Computed values

| Compound | Space group | Functional | Result |
|---|---|---|---|
| VCoIr2 | P4/mmm | DFT (r2SCAN) | ε″ (interband, 3 eV) 28; ε″ (interband, 5 eV) 8.4 |
| HfPd5Zn | P4/mmm | DFT (r2SCAN) | ε″ (interband, 0.5 eV) 30; ε″ (interband, 0.75 eV) 19; ε″ (interband, 1 eV) 13; ε″ (interband, 1.25 eV) 10; ε″ (interband, 1.5 eV) 11; ε″ (interband, 2 eV) 16 |
| Hf4Ni3As8 | P-4m2 | DFT (r2SCAN) | ε″ (interband, 0.5 eV) 80; ε″ (interband, 0.75 eV) 47; ε″ (interband, 1 eV) 41; ε″ (interband, 1.25 eV) 38; ε″ (interband, 1.5 eV) 27; ε″ (interband, 2 eV) 21 |
| orthorhombic lanthanum cobalt silicide LaCo2Si | Cmcm | DFT (r2SCAN) | ε″ (interband, 0.5 eV) 35; ε″ (interband, 0.75 eV) 31; ε″ (interband, 1 eV) 32; ε″ (interband, 1.25 eV) 31; ε″ (interband, 1.5 eV) 28; ε″ (interband, 2 eV) 21 |
| hexagonal Y-Ni-Cu compound YNi4Cu | P-6m2 | DFT (r2SCAN) | ε″ (interband, 0.5 eV) 88; ε″ (interband, 0.75 eV) 57; ε″ (interband, 1 eV) 45; ε″ (interband, 1.25 eV) 40; ε″ (interband, 1.5 eV) 30; ε″ (interband, 2 eV) 22 |
| orthorhombic Y3BC3 | Cmcm | DFT (r2SCAN) | ε″ (interband, 3 eV) 6.7; ε″ (interband, 5 eV) 5.9 |
| Y2MnRuSi2 | P-4m2 | DFT (r2SCAN) | ε″ (interband, 0.5 eV) 31; ε″ (interband, 0.75 eV) 26; ε″ (interband, 1 eV) 25; ε″ (interband, 1.25 eV) 26; ε″ (interband, 1.5 eV) 24; ε″ (interband, 2 eV) 16 |
| cubic Rh-Bi compound Rh3Bi | Pm-3m | DFT (r2SCAN) | ε″ (interband, 0.5 eV) 18; ε″ (interband, 0.75 eV) 24; ε″ (interband, 1 eV) 36; ε″ (interband, 1.25 eV) 49; ε″ (interband, 1.5 eV) 37; ε″ (interband, 2 eV) 59 |
| orthorhombic Sc-Ag-Sn compound Sc6Ag5Sn | Immm | DFT (r2SCAN) | ε″ (interband, 3 eV) 9.2; ε″ (interband, 5 eV) 7.8 |
| rhombohedral Hf-Fe-Co compound Hf2FeCo3 | R-3m | DFT (r2SCAN) | ε″ (interband, 3 eV) 19; ε″ (interband, 5 eV) 7.1 |
| monoclinic Zr-Pd-Ga compound Zr3PdGa3 | C2/m | DFT (r2SCAN) | ε″ (interband, 3 eV) 12; ε″ (interband, 5 eV) 9.1 |
| orthorhombic Nb-Rh-Pt compound NbRhPt3 | Cmcm | DFT (r2SCAN) | ε″ (interband, 3 eV) 27; ε″ (interband, 5 eV) 8.2 |
| monoclinic Cu-Al compound CuAl | Cm | DFT (r2SCAN) | ε″ (interband, 3 eV) 17; ε″ (interband, 5 eV) 6.6 |
| hexagonal Ca-Mg-Pt compound CaMgPt | P-62m | DFT (r2SCAN) | ε″ (interband, 3 eV) 6.8; ε″ (interband, 5 eV) 4.4 |
| orthorhombic Sr-Rh-Ga compound SrRh2Ga2 | Fddd | DFT (r2SCAN) | ε″ (interband, 0.5 eV) 80; ε″ (interband, 0.75 eV) 46; ε″ (interband, 1 eV) 27; ε″ (interband, 1.25 eV) 24; ε″ (interband, 1.5 eV) 27; ε″ (interband, 2 eV) 16 |
| tetragonal Ti-Ru-In compound Ti5Ru4In | P4/mmm | DFT (r2SCAN) | ε″ (interband, 3 eV) 25; ε″ (interband, 5 eV) 13 |